Q: What does vdW-DF-cx give for the (110) surface of Pd2AuSn4 in C2/m (11.2 Å film)?
A: The work function Φ is 4.29 eV.

Task: estimate the HSE06 result for Heusler MnFe<sub>2</sub>Ge(1 1 0) surface (4.0 Å slab) (remark: doubtful).
Answer: work function Φ 4.21 eV

Q: What does r2SCAN give for tetragonal Ba<sub>2</sub>Zn(1 1 0) surface in No. 139 (5.7 Å slab)?
A: The work function Φ is 2.38 eV.

Q: What does r2SCAN give for a (1 0 0) slab of orthorhombic gersdorffite (NiAsS) (5.6 Å slab)?
A: The work function Φ is 5.09 eV.